DFT results

Crystal  Space group  Method  Result
Cs3Ge9(NH3)2  P21/c  r²SCAN  formation energy -0.23 eV/atom
RaY2PdO5  P4/mbm  r²SCAN shifted to the HSE06 gap  refractive index at 589 nm (across c) 2.17; refractive index at 589 nm (along c) 2.28
Na2Ca3PbO6  C2/m  r²SCAN shifted to the HSE06 gap  refractive index at long wavelengths 1.95; electronic permittivity 3.80; refractive index at 589 nm 2.02; birefringence at long wavelengths 0.037; birefringence at 589 nm 0.049; Abbe number 15
BaGd2S4  Pnma  r²SCAN+rVV10 shifted to the HSE06 gap  refractive index at long wavelengths 2.37; electronic permittivity 5.64; refractive index at 589 nm 2.51; birefringence at long wavelengths 0.052; birefringence at 589 nm 0.067; onset of direct absorption at 1 per μm 3.19 eV
C₄H₃BF₂LiNO₄  Pnma  r²SCAN+rVV10  mean Bader charge (Li) 0.91 e; mean Bader charge (B) 2.47 e; mean Bader charge (C) 1.15 e; mean Bader charge (O) -1.31 e; mean Bader charge (N) -1.39 e; mean Bader charge (H) 0.12 e
SiPBr  Pmn2<sub>1</sub>, #31  r²SCAN+rVV10 shifted to the HSE06 gap  refractive index at 589 nm (along a) 2.64; refractive index at 589 nm (along b) 2.49; refractive index at 589 nm (along c) 2.58
Cd<sub>2</sub>SnAs<sub>4</sub>  Pnma, #62  r²SCAN+rVV10  formation energy -0.14 eV/atom
K₃Tb₂ErO₆  C2/m  r²SCAN  mean Bader basin volume (K) 18.5 Å³; mean Bader basin volume (Tb) 14.2 Å³; mean Bader basin volume (Er) 13.0 Å³; mean Bader basin volume (O) 15.8 Å³
La3YIn2  Pmc21  r²SCAN  elastic constant (C44) 10.0 GPa; elastic constant (C55) 30.3 GPa; elastic constant (C66) 26.6 GPa
Hf<sub>2</sub>AlB<sub>6</sub>  P6/mmm, #191  r²SCAN  quadrupole coupling size (Al) 3.50 MHz; highest NQR line (Al) 1.05 MHz; field gradient Vzz (B) -0.49 ×10²¹ V/m²; field gradient's asymmetry (B) 0.93; quadrupole coupling size (B) 0.477 MHz; highest NQR line (B) 0.270 MHz
BaSr<sub>3</sub>Mg  C2/m, #12  r²SCAN  volume 50.8 Å³/atom
Y<sub>2</sub>NiAl<sub>6</sub>Si<sub>4</sub>  R-3m, #166  r²SCAN  mean Bader charge (Y) 1.66 e; mean Bader charge (Ni) -3.71 e; mean Bader charge (Al) 1.77 e; mean Bader charge (Si) -2.56 e